Calculated properties

Ti4BiN (Cmcm) / r2SCAN / principal EFG component V_zz at the Bi site: -15.5 ×10²¹ V/m² / η_Q(Bi): 0.42 / magnitude of e²qQ/h at the Bi site: 158 MHz / highest ν_NQR(Bi): 26.0 MHz / principal EFG component V_zz at the N site: -1.63 ×10²¹ V/m² / η_Q(N): 0.05
ScSnO2 (R-3m) / r2SCAN / principal EFG component V_zz at the Sc site: 3.50 ×10²¹ V/m² / η_Q(Sc): 0.00 / magnitude of e²qQ/h at the Sc site: 18.6 MHz / highest ν_NQR(Sc): 3.99 MHz / principal EFG component V_zz at the Sn site: 13.7 ×10²¹ V/m² / η_Q(Sn): 0.00
Ta4C2SbAs (P-6m2) / r2SCAN / volume-normalised absorption cross-section of a small spherical particle in water over 400–700 nm: 14 μm²/μm³ / volume-normalised absorption cross-section of a small spherical particle in water over 700–1350 nm: 4.4 μm²/μm³
Ca11Re4O24 (calcium rhenium oxide) (I41) / HSE06 / calculated smallest direct band-gap energy E_g,dir: 0.91 eV